1. AlPtLaO$_{6}$ (P312), (10-10) in-plane biaxial strain of -3%: DFT-r2SCAN unit cell dimension c 5.057 Å, mass per unit volume 6.735 g cm⁻³, avg. NN distance r$_{NN}$ 1.944 Å, minimum first-shell distance around La 2.365 Å, distance from La to its farthest first-shell neighbor 2.432 Å, perpendicular strain ε$_{⊥}$ along the (10-10) normal 2.965 %
2. IrLa$_{2}$O$_{5}$ (I4/m), (100) in-plane biaxial strain of -0.8%: DFT-r2SCAN unit cell dimension c 5.654 Å, mass per unit volume 7.801 g cm⁻³, avg. NN distance r$_{NN}$ 2.098 Å, minimum first-shell distance around Ir 1.926 Å, distance from Ir to its farthest first-shell neighbor 1.932 Å, perpendicular strain ε$_{⊥}$ along the (100) normal 0.609 %
3. Si2H7N3O2 (P-1): r²SCAN+D3(BJ) (remark: doubtful) unit cell dimension c 9.880 Å
4. Si3Ge7 (I-4m2), +0.8% uniaxial strain along [100]: DFT-HSE06 unit cell dimension c 27.86 Å, mass per unit volume 4.470 g cm⁻³, avg. NN distance r$_{NN}$ 2.419 Å, minimum first-shell distance around Si 2.380 Å, distance from Si to its farthest first-shell neighbor 2.417 Å, average transverse strain -0.155 %